Calculated properties

r²SCAN+rVV10 predicts that one Kr atom in ZrSiO4 (amorphous) (transition state with closest guest–host pair Kr···O at 2.58 Å, in one cell's bottleneck centred 1.65 Å from the nearest atom of the glass without the guest) (remark: a learned potential made the glass; bonds of the glass change; what the saddle joins is unconfirmed) has a highest harmonic frequency of the guest (host atoms fixed) of 200 cm-1 and a harmonic vibrational frequency of the guest's 2nd highest mode with the glass atoms frozen of 130 cm-1. r²SCAN+rVV10 predicts that one Ar atom in Y2O3 (amorphous) (transition state with closest guest–host pair Ar···O at 2.68 Å, in one cell's bottleneck centred 1.69 Å from the nearest atom of the glass without the guest) (remark: a learned potential made the glass; bonds of the glass change; what the saddle joins is unconfirmed; a lower path may be missing; the top is approximate, as no saddle converged) has a highest harmonic frequency of the guest (host atoms fixed) of 290 cm-1 and a harmonic vibrational frequency of the guest's 2nd highest mode with the glass atoms frozen of 190 cm-1. r²SCAN+rVV10 gives one Cl2 molecule in TiSi2O6 (amorphous) (lowest-energy interstitial site of one cell, centre 2.7 Å from the nearest pristine host atom, shortest contact with the host Cl···Ti 2.76 Å, static configuration) (remark: a learned potential made the glass; bonds of the glass change; for the intact gas, which may also react with the glass; counted from a lower form of the glass) a highest harmonic frequency of the guest (host atoms fixed) of 530 cm-1, a harmonic vibrational frequency of the guest's 2nd highest mode with the glass atoms frozen of 180 cm-1, a 3rd highest harmonic vibrational wavenumber of the guest in the rigid glass of 180 cm-1, a harmonic wavenumber ν̃ of the 4th highest guest mode in a rigid glass matrix of 150 cm-1, a harmonic wavenumber ν̃ of the 5th highest guest mode in a rigid glass matrix of 100 cm-1 and a harmonic wavenumber ν̃ of the 6th highest guest mode in a rigid glass matrix of 90 cm-1. r²SCAN+rVV10 gives one Ar atom in MgAl2O4 (amorphous) (at one cell's bottleneck, in a ring of 4 Al, 1 Mg and 5 O atoms, centred 1.29 Å from the nearest atom of the undisturbed glass, closest contact Ar to Al 2.23 Å, at the transition state) (remark: a learned potential made the glass; bonds of the glass change; a lower path may be missing) a highest harmonic frequency of the guest (host atoms fixed) of 390 cm-1 and a harmonic vibrational frequency of the guest's 2nd highest mode with the glass atoms frozen of 250 cm-1. r²SCAN+rVV10 gives one N2 molecule in GeO2 (amorphous) (at one cell's bottleneck, in a ring of 7 Ge and 7 O atoms, centred 2.2 Å from the nearest atom of the undisturbed glass, closest contact N to O 2.55 Å, at the transition state) (remark: a learned potential made the glass) a highest harmonic frequency of the guest (host atoms fixed) of 2470 cm-1, a harmonic vibrational frequency of the guest's 2nd highest mode with the glass atoms frozen of 260 cm-1, a 3rd highest harmonic vibrational wavenumber of the guest in the rigid glass of 240 cm-1, a harmonic wavenumber ν̃ of the 4th highest guest mode in a rigid glass matrix of 180 cm-1 and a harmonic wavenumber ν̃ of the 5th highest guest mode in a rigid glass matrix of 130 cm-1. r²SCAN+rVV10 gives one Ne atom in Ga2O3 (amorphous) (lowest-energy interstitial site of one cell, centre 2.28 Å from the nearest pristine host atom, shortest contact with the host Ne···O 2.46 Å, static configuration) (remark: a learned potential made the glass; bonds of the glass change) a highest harmonic frequency of the guest (host atoms fixed) of 240 cm-1, a harmonic vibrational frequency of the guest's 2nd highest mode with the glass atoms frozen of 190 cm-1 and a 3rd highest harmonic vibrational wavenumber of the guest in the rigid glass of 100 cm-1. r²SCAN+rVV10 predicts that one H2O molecule in amorphous GeSe2 (at one cell's lowest site, centred 3.08 Å from the nearest atom of the undisturbed glass, closest contact H to Se 2.54 Å, at rest) (remark: a learned potential made the glass) has a harmonic wavenumber ν̃ of the 7th highest guest mode in a rigid glass matrix of 150 cm-1, a harmonic wavenumber ν̃ of the 8th highest guest mode in a rigid glass matrix of 140 cm-1 and a harmonic wavenumber ν̃ of the 9th highest guest mode in a rigid glass matrix of 80 cm-1. r²SCAN+rVV10 gives one H2 molecule in Zr2Al2O7 (amorphous) (transition state with closest guest–host pair H···O at 1.61 Å, in one cell's bottleneck centred 1.3 Å from the nearest atom of the glass without the guest) (remark: a learned potential made the glass; bonds of the glass change; for the intact gas, which may also react with the glass; the gas reacts beyond the saddle) a highest harmonic frequency of the guest (host atoms fixed) of 3820 cm-1, a harmonic vibrational frequency of the guest's 2nd highest mode with the glass atoms frozen of 1280 cm-1, a 3rd highest harmonic vibrational wavenumber of the guest in the rigid glass of 1080 cm-1, a harmonic wavenumber ν̃ of the 4th highest guest mode in a rigid glass matrix of 870 cm-1 and a harmonic wavenumber ν̃ of the 5th highest guest mode in a rigid glass matrix of 660 cm-1. r²SCAN+rVV10 predicts that one Ne atom in Al2SiO5 (amorphous) (at one cell's bottleneck, in a ring of 2 Al, 3 Si and 5 O atoms, centred 1.62 Å from the nearest atom of the undisturbed glass, closest contact Ne to O 2.20 Å, at the transition state) (remark: a learned potential made the glass) has a highest harmonic frequency of the guest (host atoms fixed) of 420 cm-1 and a harmonic vibrational frequency of the guest's 2nd highest mode with the glass atoms frozen of 300 cm-1. r²SCAN+rVV10 gives one H2O molecule in Y2Si2O7 (amorphous) (lowest-energy interstitial site of one cell, centre 2.49 Å from the nearest pristine host atom, shortest contact with the host H···O 1.58 Å, static configuration) (remark: a learned potential made the glass; for the intact gas, which may also react with the glass) a highest harmonic frequency of the guest (host atoms fixed) of 3440 cm-1, a harmonic vibrational frequency of the guest's 2nd highest mode with the glass atoms frozen of 3010 cm-1, a 3rd highest harmonic vibrational wavenumber of the guest in the rigid glass of 1550 cm-1, a harmonic wavenumber ν̃ of the 4th highest guest mode in a rigid glass matrix of 1010 cm-1, a harmonic wavenumber ν̃ of the 5th highest guest mode in a rigid glass matrix of 780 cm-1 and a harmonic wavenumber ν̃ of the 6th highest guest mode in a rigid glass matrix of 670 cm-1. r²SCAN+rVV10 gives one H2O molecule in Hf2Si2O5N2 (amorphous) (lowest-energy interstitial site of one cell, centre 2.45 Å from the nearest pristine host atom, shortest contact with the host H···O 1.98 Å, static configuration) (remark: a learned potential made the glass; for the intact gas, which may also react with the glass) a highest harmonic frequency of the guest (host atoms fixed) of 3690 cm-1, a harmonic vibrational frequency of the guest's 2nd highest mode with the glass atoms frozen of 3560 cm-1, a 3rd highest harmonic vibrational wavenumber of the guest in the rigid glass of 1580 cm-1, a harmonic wavenumber ν̃ of the 4th highest guest mode in a rigid glass matrix of 640 cm-1, a harmonic wavenumber ν̃ of the 5th highest guest mode in a rigid glass matrix of 590 cm-1 and a harmonic wavenumber ν̃ of the 6th highest guest mode in a rigid glass matrix of 420 cm-1. r²SCAN+rVV10 gives one Cl2 molecule in amorphous SiO2 of ordinary density, built by bond switching (at one cell's lowest site, centred 3.1 Å from the nearest atom of the undisturbed glass, closest contact Cl to O 3.15 Å, at rest) (remark: the glass is a bond-switching model) a highest harmonic frequency of the guest (host atoms fixed) of 550 cm-1, a harmonic vibrational frequency of the guest's 2nd highest mode with the glass atoms frozen of 110 cm-1, a 3rd highest harmonic vibrational wavenumber of the guest in the rigid glass of 100 cm-1, a harmonic wavenumber ν̃ of the 4th highest guest mode in a rigid glass matrix of 70 cm-1, a harmonic wavenumber ν̃ of the 5th highest guest mode in a rigid glass matrix of 40 cm-1 and a harmonic wavenumber ν̃ of the 6th highest guest mode in a rigid glass matrix of 20 cm-1.